Computed values

We ran LDA on a hafnium-for-titanium substitution (HfTi) (site 1 of 2) in NbTi₂ZrN₄ (P4mm, #99) (1 in 8) and found that its average DOS within approximately ±0.4 eV of the Fermi level is 0.434 states/eV per atom.